DFT results

InGe2SbTe5 (P3m1) | rev-vdW-DF2 | ρ 6.361 g/cm3 | mean NN distance 2.969 Å | lattice parameter a 4.271 Å | lattice parameter c 16.85 Å | mean In-site bond distance (CN = 6) 3.029 Å [experiment: InGe2SbTe5 (trigonal, P-3m1): density = 6.4356 g/cm³ (X-ray density from lattice parameters)]
Ga5ScN6 (R3, #146) | r²SCAN | calculated lowest direct band-gap energy E_dir 2.592 eV
AlGaN2 (P3m1, #156) | PBEsol | calculated E_gap 2.8 eV
orthorhombic silicon diselenide (Ibam, #72) | PBEsol+D3(BJ) (remark: doubtful: it relaxed to a cell whose proportions differ from the given one's by over 8%) | calculated E_gap 1.2 eV [experiment: SiSe2 (phase not stated): band gap = 2.4 eV]
InGa3TeSe3 (P3m1, #156), +2.4% shear deformation between [1-100] and [11-20] | MACE-MPA-0+D3(BJ) (machine-learned potential) (remark: without LO-TO splitting) | highest-frequency Γ mode without LO–TO splitting 271 cm-1
PbSnO2, two-dimensional crystal, in-plane uniaxial ε = +1%, ⊥ shortest lattice translation | optB88-vdW (remark: doubtful: the result may have an error that comes from the set-up or the analysis) | calculated E_gap 2.3 eV
NaMgF3 (Pnma), +2.25% biaxial strain in the (001) plane | r²SCAN | longest center-to-vertex distance in the Mg coordination polyhedron 2.014 Å
GeSe, sheet, +0.75% uniaxial strain along a shortest lattice vector | LDA | electron affinity (EA) 3.6 eV
NbW2Mo3S6Se6 (P-62m, #189), -3% axial strain in the [0001] direction | GFN1-xTB (tight binding) (remark: doubtful: it relaxed to a cell whose proportions differ from the given one's by over 8%) | N(E) within ~0.4 eV of EF 0.287 states/eV per atom | strain energy per atom 5.093 meV atom⁻¹ | uniaxial stress (tension positive) -3.314 GPa
In2AlTe2S2 (P3m1, #156) | r2SCAN+D3(BJ) | calculated E_gap 0.0 eV
CaMnSe3 (I4/m), +0.75% biaxial strain in the (110) plane | SevenNet-l3i5 (machine-learned potential) (remark: not the ground state; doubtful: it relaxed to a cell whose proportions differ from the given one's by over 8%) | average volume per atom 23 Å³ per atom
TiCo2Al (P4/mmm, #123), -2.4% axial strain in the [001] direction | SCAN | calculated E_gap 0.0 eV